Simulation summary

Q: What does r2SCAN meta-GGA give for Nb₅Fe (P4/mmm) (+0.8% (001) biaxial strain)?
A: The volume is 17.1 Å³/atom.

Q: What does GGA-PBEsol give for YNiCdSi2 (I-4m2)?
A: The volume is 16.8 Å³/atom.

Task: estimate the r2SCAN meta-GGA result for FeZn₃Te₄ (P4̄2m).
Answer: volume 28.6 Å³/atom

Q: What does PET-MAD-S 1.6 (machine-learned potential) give for CsCaP (P4/nmm)?
A: The volume is 34.8 Å³/atom.

Task: estimate the HSE06 hybrid DFT result for CuGa₃Sb₂Se₂ (P4̄m2).
Answer: volume 25.5 Å³/atom

Task: estimate the GGA-PBEsol result for HfCoP (P6̄m2).
Answer: volume 14.0 Å³/atom

Task: estimate the MACE-MPA-0 (machine-learned potential) result for La₄Ni₄As₂SbP (Imm2).
Answer: volume 21.1 Å³/atom

Q: What does HISS give for Ti4SiCN2 (Pmm2)?
A: The volume is 12.7 Å³/atom.